V2W2CN3 in Pmm2 by DFT-HSE06 → enthalpy of formation -0.55 eV per atom
Ti2MoRu9 in P-3m1, No. 164 by DFT-HSE06 → enthalpy of formation -0.16 eV per atom
Na2NiZnO4 in P2/m by SOGGA → enthalpy of formation -1.22 eV per atom
TiNbMoRu in F-43m, No. 216 by SCAN → enthalpy of formation -0.40 eV per atom
MgHfNi2 in Fm-3m, No. 225 by AM05 → enthalpy of formation -0.34 eV per atom
AgCuSb in F-43m, No. 216 by PET-OMAD-S (machine-learned potential) → enthalpy of formation 0.23 eV per atom
Ag3AsS4 in Pmn21, No. 31 by DFT-r2SCAN → enthalpy of formation -0.17 eV per atom
SnTaNbS6 in Cm, No. 8 by DFT-r2SCAN → enthalpy of formation -0.84 eV per atom
Cd3S2Te in Imm2, No. 44 by MS1 → enthalpy of formation -0.56 eV per atom
Ba3Lu2S6 in I4/mmm, No. 139 by vdW-DF2 → enthalpy of formation -2.49 eV per atom
A-type Y2O3 in P-3m1 by DFT-PBEsol → enthalpy of formation -3.61 eV per atom; vs experiment: Y2O3 (Ia-3): formation enthalpy -1908.5 kJ/mol
Ta8CuRuRh2 in I4/mmm, No. 139 by DFT (LDA) → enthalpy of formation -0.11 eV per atom
Mg5ZnS3Se3 in R3 by DFT-r2SCAN → enthalpy of formation -1.44 eV per atom
NaMgIrH6 in F-43m by DFT-r2SCAN → enthalpy of formation -0.45 eV per atom
NbRu3 in Pmm2, No. 25 by MS0 (remark: doubtful: it includes the strain energy of another functional's geometry) → enthalpy of formation -0.08 eV per atom
AgRb2GaF6 in P-3m1 by DFT (LDA) (remark: doubtful: it includes the strain energy of another functional's geometry) → enthalpy of formation -2.51 eV per atom
ZrIrRhNi in Pmmm, No. 47 by r²SCAN+rVV10 → enthalpy of formation -0.66 eV per atom
SnMgTe2 in P3m1, No. 156 by r²SCAN+rVV10 → enthalpy of formation -0.50 eV per atom
CaHN in I4mm, No. 107 by PET-OMAD-S (machine-learned potential) → enthalpy of formation -0.85 eV per atom
HfSnS4 in C2/c by DFT-r2SCAN (remark: doubtful: it includes the strain energy of another functional's geometry) → enthalpy of formation -1.12 eV per atom
BeZn3S4 in I-42m, No. 121 by PET-OMat-S+D3(BJ) (machine-learned potential) → enthalpy of formation -0.94 eV per atom
Y3HfAl8 in P3m1, No. 156 by DFT-PBEsol → enthalpy of formation -0.50 eV per atom
ordered IrGa0.5Al0.5 in P4/mmm, No. 123 by optB88-vdW → enthalpy of formation -0.65 eV per atom
SrMnRhAs2 in F222, No. 22 by DFT-PBEsol → enthalpy of formation -0.69 eV per atom
W2Cr3Si in Amm2, No. 38 by RPA@r²SCAN → enthalpy of formation 0.02 eV per atom
SrAs2 in P21/m, No. 11 by DFT-PBEsol → enthalpy of formation -0.76 eV per atom
ZnO in P63mc by DFT-r2SCAN → enthalpy of formation -1.63 eV per atom; vs experiment: ZnO (wurtzite, P63mc): formation enthalpy -350.5 kJ/mol (298.15 K)
In3GaAlP5 in Cm by DFT-PBEsol → enthalpy of formation -0.31 eV per atom
Fr2CuCl5 in P4/mmm, No. 123 by DFT-HSE06 → enthalpy of formation -1.22 eV per atom
LaHfGe in P4/nmm, No. 129 by PET-OMat-S (machine-learned potential) → enthalpy of formation -0.59 eV per atom
InGaZnO4 in Imma by DFT-HSE06 (remark: doubtful: it includes the strain energy of another functional's geometry) → enthalpy of formation -1.73 eV per atom
HfPt3S8 in P-3m1, No. 164 by r²SCAN+rVV10 → enthalpy of formation -0.86 eV per atom